First-principles data

Calculations on neutral Se_Hg in HgSe2Tl2 (P21/c, monoclinic) (30-atom cell, from the pure elements) with PET-OMat-S (machine-learned potential) yield an E_form of 1.18 eV. With HSE06 hybrid DFT, we obtain for a neutral Te vacancy (next to 2 Hg and 2 Mg) in MgHg3Se2Te2 (Pmm2) (32-atom cell, from the pure elements) (remark: doubtful: it includes the strain energy of another functional's geometry) an E_form of 2.25 eV.